Computed values

cubic Mo [Im-3m, No. 229], step running along the [-111] direction on the (211) facet, no reconstruction, monolayer-high, from the (312) vicinal surface with 6.6 Å wide terraces
functional: RPBE on rescaled PBEsol geometries
remark: such dipoles came out smaller than the few measured ones
step dipole moment per period (positive if it lowers the work function): -0.058 D

cleavage of the PCl4–Cl bond in gas-phase PCl5
functional: B2GP-PLYP-D3(BJ)//ωB97X-D3(BJ)
remark: not checked against measurements
bond dissociation energy at 0 K: 2.27 eV

one La interstitial in carbon-doped oxide (SiCOH) with a methyl-to-Si ratio of 1/3, energetically preferred site of each cell, arithmetic mean over cells
functional: r2SCAN+rVV10 on r2SCAN geometries
remark: not checked against measurements; the glass is a bond-switching model
transition level above valence band (+2/+1): 1.87 eV
transition level above valence band (+1/0): 4.97 eV

amorphous HfO2 with 6.7 F atoms/nm², N atom (bonded to 2 C, and to Hf of the surface) of intact adsorbed pyridine, coverage = 0.84/nm2
functional: r2SCAN ΔSCF on r2SCAN+rVV10 geometries
remark: not checked against measurements; one small patch, and a learned potential made the glass; the surface is metastable, as it has a lower form
core-level N 1s binding-energy shift (relative to N bonded to 2 C in gaseous pyridine): 0.85 eV
initial-state part of the N 1s shift (relative to N bonded to 2 C in gaseous pyridine): 2.26 eV
final-state (screening) part of the N 1s shift (relative to N bonded to 2 C in gaseous pyridine): -1.41 eV

amorphous W65C35, melt-quenched, atoms at rest
functional: LDA + Kubo-Greenwood on PBEsol geometries
remark: the same calculation in r2SCAN missed its lab check on glasses; some light atoms bonded to each other; a learned potential made the glass
residual resistivity: 148 μΩ cm

Co/Si-terminated CoSi(100): SiCl3OC(CH3)(CHC(CH3)(O))* -> SiCl2OC(CH3)(CHC(CH3)(O))* + Cl*
functional: harmonic transition-state theory on r2SCAN+rVV10//rev-vdW-DF2
remark: the same calculation in rev-vdW-DF2 missed its lab check on barriers; a lower, chelated state may have been missed; the slab's lower magnetic state isn't used
log10 of the forward rate constant in s⁻¹ (200 °C): 4.8
log10 of the forward rate constant in s⁻¹ (300 °C): 6.2
log10 of the forward rate constant in s⁻¹ (400 °C): 7.2

hexagonal HfIrSn [P-62m, No. 189], r2SCAN-optimized geometry
functional: r2SCAN+SOC + Boltzmann transport with a constant relaxation time
remark: the same calculation in r2SCAN missed its lab check on Hall coefficients for a constant mean free path; so anisotropic that a polycrystal's value can lie far from the mean; numerically unsure, as it hardly conducts in one direction
ordinary weak-field Hall coefficient at 295 K (negative if electron-like) (field along a): 11.3 ×10⁻¹⁰ m³/C
ordinary weak-field Hall coefficient at 295 K (negative if electron-like) (field along c): 49.2 ×10⁻¹⁰ m³/C
ordinary weak-field Hall coefficient at 295 K (negative if electron-like) (averaged over directions): 23.9 ×10⁻¹⁰ m³/C

gas-phase abstraction Ru(cymene)(chd) + OH → Ru(cyclo[C(CH(CH3)2)CHCHC(CH2)CHCH])(chd) + H2O, chd: 1,3-cyclohexadiene, cymene: p-cymene
functional: r2SCAN-D4//ωB97X-D3(BJ)
remark: the same calculation in ωB97M-V missed its lab check on activation energies
activation enthalpy at 298 K (from separated reactants, doublet path): -88.9 kJ/mol

Ge diffusion along the Σ7(321)[-111] STGB in fcc Al
functional: r2SCAN meta-GGA
remark: this method missed its lab check
activation energy including any defect formation (along [-111]): 0.86 eV
activation energy including any defect formation (along [1-45]): 0.86 eV
activation energy in the easiest direction minus the bulk's: -0.50 eV
activation energy in the easiest direction minus the bulk's, plus the segregation energy: -0.90 eV

wurtzite GaN containing 4.17 at.% lanthanum relative to total cations, relaxed lattice parameters and positions (zero stress), one Ga46La2N48 SQS, no configurational averaging
functional: r2SCAN meta-GGA
remark: not checked against measurements
lattice constant a: 3.217 Å
lattice constant c: 5.230 Å

GaF3(01-12) at its fivefold site, reaction Ga(py)* + pyridine(g) → Ga(py)2* (py = pyridine) at a top Ga atom (originally bonded to 5 F), 2.01 nm² slab cell
functional: ωB97M-V//r2SCAN+rVV10
remark: not checked against measurements; a state may be metastable
reaction energy of the ligand's uptake: 0.21 eV

dissociative electron attachment to gas-phase PtBr(CO) yielding Pt(CO)⁻ + Br
functional: r2SCAN-D4//ωB97X-D3(BJ)
remark: not checked against measurements
thermochemical threshold energy at 0 K: 1.41 eV